Computed values

Task: estimate the r2SCAN on r2SCAN+rVV10 geometries result for a free-standing (101) film of 6 cation layers cut from tetragonal (P42/nmc) HfO2 (indexed on a 3.6 × 3.6 × 5.2 Å cell, bare, doped with 2 N for O and 1 O vacancy per 45 Å² cell, dopants in the second cation layer) (remark: not checked against measurements; the doped film is only metastable).
Answer: ΔE_sol (reactant NH₃, product H₂O) 2.362 eV per N and Δ(E_vac,near − E_vac,far) on doping (faces near to and far from the dopants) -1.00 eV